DFT results

Co3W2MoV3Ti3 [Imm2] by r2SCAN => volume per atom 13.6 Å³/atom
ordered In0.5Ga0.5Te [Cm] by HSE06 => maximum zone-centre vibrational frequency of the computational cell 232.5 cm⁻¹